formula & case & method & remark & result \\
\hline
bilayer of a-SiO$_2$ on top of a-InGaZnO$_4$ & O atom (bonded to 1 Si at 1.60 Å and 1 In at 2.07 Å with an angle of 131°; 5.4 Å from the defect's centre; 0.1 Å into the amorphous InGaZnO4 from the interface) at an O vacancy with added N (charge -1; 0.9 Å into the amorphous InGaZnO4 from the interface) in a stack & PBEsol ΔSCF on HSE06 geometries & atoms' shifts narrowly missed their lab check; one small model of the interface & O 1s CLS vs. mean BE inside defect-free a-InGaZnO$_4$ -0.20 eV; initial-state O 1s CLS vs. the mean line of the defect-free a-InGaZnO$_4$ interior -1.02 eV; final-state contribution to the O 1s core-level shift relative to the mean line inside defect-free amorphous InGaZnO$_4$ 0.82 eV \\
amorphous In-Ga-Zn oxide (In:Ga:Zn = 1:1:4) & O atom (of a hydroxyl; neighbours Ga at 1.90 Å (which has 4 O), Zn at 2.04 Å (4 O); H at 0.981 Å; 0.98 Å from the defect) at interstitial H (charge +1; as a hydroxyl; nearest metals Ga at 2.4 Å, Zn at 2.6 Å, In at 2.6 Å, Ga at 3.1 Å and Ga at 3.5 Å) & LAK ΔSCF on r2SCAN geometries & a learned potential made the glass; without the cell's charged background, about 0.2 eV higher per unit of positive charge & E$_B$(O 1s) − ⟨E$_B$(O 1s, defect-free film)⟩ 2.08 eV \\
amorphous Al2O3 on amorphous SiO2 & O atom (bonded to 2 Si at 1.61 to 1.62 Å with an angle of 161°; 6.2 Å into the amorphous SiO2 from the interface) in a stack & r2SCAN ΔSCF on HSE06 geometries & atoms' shifts narrowly missed their lab check; one small model of the interface; includes this model's interface dipole & E$_B$ − ⟨E$_B$⟩ for O 1s (average taken inside the amorphous Al$_2$O$_3$) 0.50 eV \\
bare TiN(100) & O atom (in CH3O2S; bonded to S, and to Ti of the surface; one of 2 alike) of reacted MeSO3H (split into CH3O2S (on Ti) and OH (on Ti)), coverage 0.86 per nm² & r2SCAN ΔSCF on r2SCAN+rVV10 geometries & not checked against measurements; other products may be lower & core-level O 1s binding-energy shift (relative to O bonded to S in gaseous MeSO3H, after adding the adsorbate-free surface's work function) -3.48 eV; initial-state part of the O 1s shift (relative to O bonded to S in gaseous MeSO3H, after adding the adsorbate-free surface's work function) -0.70 eV; final-state (screening) part of the O 1s shift (relative to O bonded to S in gaseous MeSO3H, after adding the adsorbate-free surface's work function) -2.78 eV \\
amorphous indium-zinc oxide (1:1 In:Zn) & O atom (of a hydroxyl; neighbours In at 2.12 Å (which has 5 O), In at 2.18 Å (5 O); H at 0.978 Å; 0.98 Å from the defect) at an O vacancy holding two H (charge +2; as one H on metal and a hydroxyl; the missing O was bonded to 3 In and 1 Zn; nearest metals Zn at 1.9 Å, In at 2.2 Å, In at 2.2 Å, In at 2.7 Å and Zn at 3.3 Å) & LAK ΔSCF on r2SCAN geometries & a learned potential made the glass; the structure isn't a minimum in HSE06; without the cell's charged background, about 0.2 eV higher per unit of positive charge & E$_B$(O 1s) − ⟨E$_B$(O 1s, defect-free film)⟩ 1.50 eV \\
amorphous indium gallium zinc oxide with an atomic ratio of In:Ga:Zn = 4:2:3 & O atom (neighbours Ga at 1.86 Å (which has 4 O), Ga at 1.88 Å (5 O), Zn at 2.04 Å (5 O), Ga at 2.31 Å (5 O)), defect-free, quenched sample 6 & LAK ΔSCF on r2SCAN geometries & not checked against measurements; a learned potential made the glass & E$_B$(O 1s) − ⟨E$_B$(O 1s, defect-free film)⟩ 0.40 eV \\
amorphous indium gallium zinc oxide with an atomic ratio of In:Ga:Zn = 1:1:2 & O atom (neighbours Ga at 1.86 Å (which has 4 O), Zn at 1.97 Å (4 O), In at 2.04 Å (5 O); 3.13 Å from the defect) at an O vacancy (charge 0; the missing O was bonded to 1 In and 2 Ga; nearest metals Ga at 1.5 Å, Ga at 1.6 Å, In at 2.3 Å, Zn at 3.1 Å and Ga at 3.4 Å) & r2SCAN ΔSCF & not checked against measurements; a learned potential made the glass & E$_B$(O 1s) − ⟨E$_B$(O 1s, defect-free film)⟩ 0.08 eV \\
RuAl(110) (clean surface) & O atom (in C2CoNO3; bonded to N) of reacted Co(CO)3(NO) (split into C2CoNO3 (on Al and Ru) and CO (on Ru)), coverage 1.00 per nm² & RPBE ΔSCF on r2SCAN+rVV10 geometries & not checked against measurements; other products may be lower & ΔBE(O 1s) vs. O bonded to N in Co(CO)$_3$(NO)(g) (adsorbate-free surface work function Φ added) -4.47 eV \\
SiO2 on Si0.75Ge0.25(001) strained to Si & O atom (bonded to 1 Si at 1.53 Å; 0.0 Å from the defect's centre; 5.4 Å into the amorphous SiO2 from the interface) at an O dangling bond (backed by one Si) (charge -1; 5.5 Å into the amorphous SiO2 from the interface) in a stack & PBEsol ΔSCF on HSE06 geometries & atoms' shifts narrowly missed their lab check; one small model of the interface; the alloy is an ordered stand-in & O 1s CLS vs. mean BE inside defect-free a-SiO$_2$ -5.19 eV; initial-state O 1s CLS vs. the mean line of the defect-free a-SiO$_2$ interior -4.64 eV; final-state contribution to the O 1s core-level shift relative to the mean line inside defect-free amorphous SiO$_2$ -0.55 eV \\
amorphous gallium-zinc oxide (5:1 Ga:Zn) & O atom (neighbours Ga at 1.82 Å (which has 4 O), Ga at 1.85 Å (4 O), Ga at 1.95 Å (5 O)), defect-free, quenched sample 1 & LAK ΔSCF on r2SCAN geometries & not checked against measurements; a learned potential made the glass & E$_B$(O 1s) − ⟨E$_B$(O 1s, defect-free film)⟩ 0.69 eV \\
amorphous InGaZnO4 (cooled at 270 K/ps) & O atom (neighbours Zn at 1.88 Å (which has 4 O), Zn at 1.92 Å (4 O), Zn at 1.98 Å (4 O), Zn at 2.14 Å (5 O); 3.51 Å from the defect) at an O vacancy (charge 0; the missing O was bonded to 1 In, 1 Ga and 2 Zn; nearest metals Zn at 1.7 Å, Zn at 1.7 Å, Ga at 1.7 Å, In at 2.4 Å and In at 3.4 Å) & r2SCAN ΔSCF & not checked against measurements; a learned potential made the glass; includes a lasting rearrangement of the glass & E$_B$(O 1s) − ⟨E$_B$(O 1s, defect-free film)⟩ -0.30 eV \\
bilayer of a-HfO$_2$ on top of a-SiO$_2$ & O atom (bonded to 3 Hf at 2.00 to 2.65 Å; 3.8 Å from the defect's centre; 4.2 Å into the amorphous HfO2 from the interface) at a regular Hf atom (as a self-trapping site) (charge -2; 2.0 Å into the amorphous HfO2 from the interface) in a stack & r2SCAN ΔSCF on HSE06 geometries & atoms' shifts narrowly missed their lab check; one small model of the interface; includes a wider rearrangement of the stack & O 1s core-level shift relative to the same atom in the defect-free structure -0.70 eV \\